Simulation summary

* rhombohedral Ca$_{2}$Ni$_{3}$Sn (R$\bar{3}$m): r2SCAN absorption of a small sphere in water (400 to 700 nm) 27 μm²/μm³, absorption of a small sphere in water (700 to 1350 nm) 5.2 μm²/μm³
* Zr4ZnC3 (P63/mmc): r2SCAN absorption of a small sphere in water (400 to 700 nm) 14 μm²/μm³, absorption of a small sphere in water (700 to 1350 nm) 8.1 μm²/μm³
* ZrMnC (P-62m): r2SCAN absorption of a small sphere in water (400 to 700 nm) 14 μm²/μm³, absorption of a small sphere in water (700 to 1350 nm) 4.3 μm²/μm³
* hexagonal AsCHfTi (P$\bar{6}$m2): r2SCAN absorption of a small sphere in water (400 to 700 nm) 12 μm²/μm³, absorption of a small sphere in water (700 to 1350 nm) 7.4 μm²/μm³
* cubic PtRuScY (F$\bar{4}$3m): r2SCAN absorption of a small sphere in water (400 to 700 nm) 21 μm²/μm³, absorption of a small sphere in water (700 to 1350 nm) 5.3 μm²/μm³
* Ti4AuGeC2 (P-6m2): r2SCAN absorption of a small sphere in water (400 to 700 nm) 14 μm²/μm³, absorption of a small sphere in water (700 to 1350 nm) 5.3 μm²/μm³
* tetragonal Ge$_{2}$PdZr$_{2}$ (P4/mbm): r2SCAN absorption of a small sphere in water (400 to 700 nm) 13 μm²/μm³, absorption of a small sphere in water (700 to 1350 nm) 5.2 μm²/μm³
* rhombohedral ordered Hg$_{0.5}$Cd$_{0.5}$Po (R3m): r²SCAN+rVV10 absorption of a small sphere in water (400 to 700 nm) 15 μm²/μm³, absorption of a small sphere in water (700 to 1350 nm) 3.3 μm²/μm³
* orthorhombic titanium (Ti) (Cmcm): r2SCAN absorption of a small sphere in water (400 to 700 nm) 12 μm²/μm³, absorption of a small sphere in water (700 to 1350 nm) 3.9 μm²/μm³
* tetragonal CuPt$_{9}$Ti$_{2}$ (P4/mmm): r2SCAN absorption of a small sphere in water (400 to 700 nm) 8.0 μm²/μm³, absorption of a small sphere in water (700 to 1350 nm) 2.7 μm²/μm³
* LaSbP2 (Cm): r2SCAN absorption of a small sphere in water (400 to 700 nm) 9.3 μm²/μm³, absorption of a small sphere in water (700 to 1350 nm) 2.4 μm²/μm³
* YTeS (Immm): r²SCAN+rVV10 absorption of a small sphere in water (400 to 700 nm) 16 μm²/μm³, absorption of a small sphere in water (700 to 1350 nm) 2.1 μm²/μm³